Calculated properties

A C atom (in a molecule with no bond to the surface; bonded to 3 H and N; one of 3 alike) of intact adsorbed NMe3 on Si(100)-(2×1), with one OH and one H on each dimer, and every OH on the same side of the row (coverage 0.85 per nm²) was studied in r2SCAN+rVV10 (remark: the surface is metastable, as it has a lower form), where its smallest bonded C–H distance equals 1.09 Å, its maximum bond distance r_max(C–H) equals 1.10 Å, its C–N bond length equals 1.46 Å and its z coordinate relative to the highest non-hydrogen atom of the slab without adsorbate equals 2.6 Å. Within r2SCAN on HSE06 geometries, a Pb atom occupying a Zn lattice site in ZnO (charge +1, spin 1/2, about C3v symmetry, nucleus: Zn with 4 O at 1.95 to 2.01 Å, 3.31 Å from the atom with the most spin, mean of 3 alike) is found to have a CQ(⁶⁷Zn) of 12.2 MHz and an integrated spin magnetization in the atom's Voronoi volume of 0.002 electrons. A defect pair of an O vacancy and H in an interstitial position in ordered Hf0.5Zr0.5O2 (space group Pc) (O position, neighbour shell 1 Hf + 2 Zr averaging 2.11 Å, spin moment 0 μB at q = -1, 1 μB at q = -2, metastable at q = -1) was studied in r²SCAN, where its mass-weighted lattice relaxation ΔQ between the -1 and -2 charge states equals 2.97 amu^½ Å and its max. atomic displacement, -1/-2 equals 0.22 Å. An In atom (bonded to 6 O; to 5 O without the defect; 2.54 Å from the defect) at interstitial H (charge +1; as a hydroxyl; nearest metals In at 2.5 Å, In at 2.6 Å, In at 2.6 Å, In at 2.8 Å and In at 3.1 Å) in amorphous indium gallium zinc oxide with an atomic ratio of In:Ga:Zn = 10:1:1 was studied in HSE06 on r2SCAN geometries (remark: such values missed their lab check, which had only other elements; a learned potential made the glass; includes a lasting rearrangement of the glass; the sign means little, as η is near 1), where its ¹¹⁵In quadrupolar coupling constant C_Q equals -146 MHz. Within harmonic transition-state theory on optB88-vdW//rev-vdW-DF2, the reaction MoO2(acac)2* → MoO2(acac)* + acac* on Mo(110) precovered with 4.6 H per nm² (1.75 nm² cell, acac: acetylacetonate) (remark: the same calculation in rev-vdW-DF2 missed its lab check on clean surfaces' barriers; the barrier may be too high, as the path starts above the reactants' lowest state; only an estimate, as no saddle converged; may be too fast, as any rise to the separated fragments isn't counted; further bonds break past the saddle) is found to have a decadic logarithm of the reactive sticking coefficient at 300 °C in the absence of blocking by the layer of 0.0. Within r2SCAN+rVV10, the etch step SF6(g) → F and SF5, at the surface (SF6 breaking its S-F bond) on bare zinc-blende ZnS(110) (A = 1.22 nm² per surface cell) (remark: other bonds change too) is found to have a ΔZPE of reaction (separated reactants → product) of -0.18 eV. Within r²SCAN, an O atom (bonded to 4 In; 3.27 Å from the defect) at an O vacancy (charge +2; the missing O was bonded to 4 In; nearest metals In at 2.1 Å, In at 2.1 Å, In at 2.6 Å, In at 3.0 Å and In at 3.5 Å) in amorphous In2O3 (remark: such values missed their lab check; a learned potential made the glass) is found to have a ¹⁷O C_Q of 2.37 MHz and a quadrupolar asymmetry parameter ηQ of 0.76. Within HSE06, a V_O–N complex near the o-Hf0.5Zr0.5O2(100)/a-SiO2 interface (d = 0.3 Å from interface 1, in the o-Hf0.5Zr0.5O2 region) (remark: one site in one model; a metastable level; the passivant doesn't stay bonded at the defect; includes a wider rearrangement of the stack; this method missed its lab check) is found to have an Et − EV (+4/+3, o-Hf0.5Zr0.5O2) of 1.49 eV. N2 adsorbed on bare β-Si3N4(0001) (coverage 0.67 per nm², intact) was studied in RPBE-D3//r2SCAN+rVV10 (remark: not checked against measurements; the surface is metastable, as it has a lower form), where its electronic adsorption energy ΔE_ads, exothermic negative equals -0.42 eV. Within HSE06, nitrogen on the oxygen site near the interface of a-HfO2 on a-In3GaZn2O8 (0.5 Å from interface 1 in a-HfO2, coordinated by 2 Hf, 1 In and 1 Zn) (remark: one site in one model; includes a wider rearrangement of the stack; not converged with the cell's size; this method missed its lab check) is found to have an unrelaxed trap level (+5 → +4, initial-state geometry) above the valence band top of amorphous In3GaZn2O8 of 2.57 eV, an energy gained by relaxing the defect in charge state +4 from the geometry of charge state +5 of 1.43 eV, an unrelaxed trap level (+4 → +5, initial-state geometry) above the valence band top of amorphous In3GaZn2O8 of -0.16 eV, an energy gained by relaxing the defect in charge state +5 from the geometry of charge state +4 of 1.30 eV and a 1D configuration coordinate offset ΔQ, charge states +5/+4 of 3.8 amu^½ Å. Within r2SCAN+rVV10, (Be, Si)-codoped w-AlN with Be on 25% and Si on 25% of cation sites (zero stress, single Al24Be12Si12N48 SQS, homogeneous polarization switching via the nonpolar h-BN-like phase) is found to have a V/N_cation at the transition state of 18.00 Å3, a c/a ratio at the transition state of 1.337 and a calculated Eg (at the transition state) of 2.63 eV. Within r2SCAN+rVV10, a C atom (in C4H10AlO; bonded to 3 H and Al) of the adsorbed product of the step N-H* + AlMe2(OiPr) → N-AlMe(OiPr)* + CH4 on α-cristobalite SiO2(101) with 4.9 NH2 per nm² (coverage 0.61 per nm²) (remark: one of several forms of this termination; the surface is metastable, as it has a lower form; the product may have lower forms) is found to have a C–H bond length of 1.10 Å, a C–Al bond length of 1.96 Å and a z coordinate relative to the highest non-hydrogen atom of the slab without adsorbate of 2.0 Å. polar orthorhombic (Pca21) HfO2 with Y on 6.25% of the cation sites and Nb on 6.25% of the cation sites (on a (001) polar-phase template at 0% epitaxial strain, in its own energetically favored orientation, one Hf28Y2Nb2O64 quasirandom configuration) was studied in HSE06 on r2SCAN+rVV10 geometries (remark: not checked against measurements), where its total energy relative to the ferroelectric orthorhombic (Pca2_1) film equals 0.0 meV per formula unit. The reaction Si-CH3 + H2S → Si-SH + CH4 of one molecule with one Si-CH3 bond in organosilicate glass (SiCOH) with one methyl group to three Si (modelled as Si30C10O55H30) (at one 1.84 Å bond picked as typical, with the attacked Si bonded to 3 O and 1 C, and the leaving C to 3 H and 1 Si at angles of 107°, 113° and 114° to the bond) was studied in PBE0-D3(BJ) on r2SCAN+rVV10 geometries (remark: not checked against measurements; the glass is a bond-switching model), where its energy of the molecular precursor state relative to the gas-phase molecule plus the empty glass equals -0.45 eV. Within LDA on r2SCAN+rVV10 geometries, an isolated slab with 6 metal-atom layers built from bulk ferroelectric Pca21 HfO2 in the (111) orientation (polar axis c, 1 OH⁻ on the positive face and 1 H⁺ on the negative face, with 2 Y for Hf and 1 O vacancy per 45 Å² cell, dopants in the outermost cation layer at the negative face) (remark: not checked against measurements; includes a lasting rearrangement of the host) is found to have a solution energy with chemical potentials set by bixbyite-type Y2O3 and m-HfO2 of -0.533 eV per Y. Ge impurity in hexagonal TiB2 (space group P6/mmm) (chemical potentials bounded by the elemental phases or spontaneous vacancy formation, competing compounds not considered) was studied in optB86b-vdW on r2SCAN geometries (remark: not checked against measurements; may not be converged with the cell's size; this route is in doubt), where its Ti-rich equilibrium activation enthalpy of interstitial diffusion, with its most stable site as the zero of energy equals 10.29 eV and its B-rich equilibrium activation enthalpy of interstitial diffusion, with its most stable site as the zero of energy equals 9.20 eV. A defect pair of a Hf atom occupying an Al lattice site and a Hf atom occupying an Al lattice site in corundum (Al2O3) (charge +1, spin 1/2, about D3 symmetry, nucleus: Al with 6 O at 1.84 to 1.97 Å, 3.27 Å from the atom with the most spin, mean of 6 alike) was studied in r2SCAN on HSE06 geometries, where its ²⁷Al quadrupolar coupling constant equals 2.17 MHz and its integrated spin magnetization in the atom's Voronoi volume equals 0.000 electrons. Cr on Mo's site in free-standing monolayer MoSSe (Janus 2H) was studied in HSE06 (remark: may be a broken-symmetry spin state; such sites, shapes and spins missed their lab check), where its total spin magnetisation (q = +1) equals 1 Bohr magnetons, its total spin magnetisation (q = 0) equals 0.0 Bohr magnetons and its total spin magnetisation (q = -1) equals 1 Bohr magnetons. A vanadium atom occupying a Si lattice site in 3C-SiC (space group F-43m) (total magnetic moment 1 μB for q = 0 and 2 μB for q = -1) was studied in HISS (remark: such barriers missed their lab check, and real ones can be far lower), where its classical barrier for electron capture at charge state 0 (configuration-coordinate diagram) equals 0.03 eV, its non-radiative electron-capture barrier by Marcus theory, starting from charge state 0 equals 0.03 eV and its nonradiative hole capture barrier in the Marcus approximation, charge state -1 before capture equals 1.70 eV. a N monomer on bare MgO(100) was studied in r2SCAN+rVV10 (remark: not checked against measurements), where its ΔE_ads from the free atom (negative = exothermic) equals -0.924 eV. A Na atom occupying a Sb lattice site in orthorhombic Sb2S3 (Wyckoff position 4c, 6-fold coordinated by S, mean distance 2.84 Å, elemental reservoirs) was studied in HSE06 (remark: not checked against measurements), where its ΔEf(q = +2) with the Fermi energy at the VBM equals -1.50 eV. Within rev-vdW-DF2, SiCH3 adsorbed on Si-terminated TaSi2(10-12) precovered with 11.8 Si per nm² (1.53 nm² cell) (remark: the surface itself rearranges) is found to have a Bader charge on the adsorbate (net) of 0.20 e, a work function shift upon adsorption of -0.40 eV and a highest harmonic wavenumber of the adsorbate of 3026 cm⁻¹. Within r²SCAN, Ge-substituted cubic BN (F-43m) ([Ge] = 5.3×10²¹ cm⁻³, 6.25% of B sites) (periodically doped with neutral impurities, r2SCAN cell parameters from before doping, excluding SOC) (remark: not checked against measurements; the Fermi level is uncertain) is found to have a Fermi level position above the CBM of 1.144 eV. Within r2SCAN+rVV10, Hf0.5Zr0.5O2 in the polar orthorhombic Pca2_1 structure with Al replacing 3.12% and Gd replacing 3.12% of the cations, charge-balanced by vacancies on 1.56% of the O sites (fully relaxed Hf15Zr15AlGdO63 supercell, one special quasi-random structure) (remark: not checked against measurements) is found to have a mean optical dielectric constant of 4.79. Within r²SCAN, an Au atom occupying a N lattice site in tetragonal Ti2CN (space group I4_1/amd) (atomically ordered alloy) (remark: not checked against measurements) is found to have an Au impurity formation energy, referenced to bulk Au and N2 of 7.56 eV. A Cl atom (bonded to Mo, and to 2 Rh of the surface; one of 2 alike) of intact adsorbed MoOCl4 on Rh(111) (clean surface) (adsorbed at an areal density of 1.01/nm²) was studied in PBEsol ΔSCF on r2SCAN+rVV10 geometries (remark: its lab check passed, but had no case like this; at best metastable, as a reacted form is lower), where its EB(Cl 2p3/2) (EF = 0, calibrated to one experimental line) equals 198.99 eV. Within r²SCAN, Ar_i diffusion in trigonal Al3Ni2 (space group P-3m1) (transition state (highest barrier) for (001) in-plane diffusion, Ar surrounded by 8 Al and 4 Ni, host Al off its lattice positions) (remark: rough, from a coarse k-mesh) is found to have a defect relaxation volume of 20.6 Å3. Within RPBE, a single Cl adatom on Mg(0001) (remark: the same calculation in r2SCAN+rVV10 missed its lab check on barriers) is found to have an activation energy for adatom hopping along the easiest direction of 0.102 eV. Within RPBE ΔSCF on r2SCAN+rVV10 geometries, a surface Cu atom (bonded to 9 Cu, and to C of the adsorbate; level with the adsorbate-free surface's top heavy atom; one of 3 alike) beside the adsorbed product of the step Ni(CO)4 → Ni(CO)3* + CO* on Cu(111) (clean surface) (adsorbed at an areal density of 1.14/nm²) (remark: its lab check passed, but had no case like this; the product may have lower forms) is found to have an EB(Cu 2p3/2) (EF = 0, calibrated to one experimental line) of 933.01 eV and a Cu 2p3/2 BE shift from the substrate signal of 0.20 eV. Within r²SCAN, an O atom (bonded to 2 In and 2 Zn at 1.91 to 2.18 Å) in amorphous In-Zn oxide (In:Zn = 5:1) (defect-free, quenched sample 4) (remark: such values missed their lab check; a learned potential made the glass; the sign means little, as η is near 1) is found to have a ¹⁷O C_Q of 2.25 MHz and a quadrupolar asymmetry parameter ηQ of 0.98. Within GGA-PBEsol, Nb_2/NH-TiN(111) (full NH layer on the next N sites) (most stable cluster geometry obtained, surface reaction not included) (remark: the same calculation in r2SCAN+rVV10 missed its lab check; rests on an intact structure that is metastable against reacting with the surface; the program warned about an electronic state; an idealized termination) is found to have a binding energy per atom relative to free atoms (positive = bound) of 5.90 eV. Within r²SCAN, a Ga atom (bonded to 4 O; 3.24 Å from the defect) at interstitial H (charge +1; as a hydroxyl; nearest metals Ga at 2.4 Å, Ga at 2.6 Å, Ga at 2.9 Å, Ga at 2.9 Å and In at 3.1 Å) in amorphous In-Ga oxide (In:Ga = 1:5) (remark: such values missed their lab check; a learned potential made the glass; includes a lasting rearrangement of the glass) is found to have a ⁷¹Ga QCC (C_Q) of 18.5 MHz and a quadrupolar asymmetry parameter ηQ of 0.55.